La2SnO2S3 in Pnma by r²SCAN+rVV10 -> density 5.33 g/cm³, energy above competing phases -32 meV/atom, cohesive energy 5.77 eV/atom; vs experiment: La2SnO2S3 (orthorhombic): density = 5.37 g/cm³ (single crystal, calculated from lattice parameters)
Ti2MoCu in P4/mmm by r²SCAN -> density 7.03 g/cm³, energy above competing phases 8 meV/atom, cohesive energy 4.85 eV/atom, states at Fermi level 0.91 per eV per atom
rocksalt nickel oxide by r²SCAN+rVV10 -> density 6.94 g/cm³, cohesive energy 5.09 eV/atom; vs experiment: density = 6.85 g/cm³ (bunsenite, from cell volume), cohesive energy = 915 kJ/mol (heats of formation)
Ni3Bi2Se2 in R-3m by r²SCAN+rVV10 -> density 9.58 g/cm³, cohesive energy 3.78 eV/atom, states at Fermi level 0.422 per eV per atom; vs experiment: Ni3Bi2Se2 (Bi2Ni3S2 type (parkerite), C2/m): density = 9.21 g/cm³ (single crystal, X-ray density, X-ray diffraction)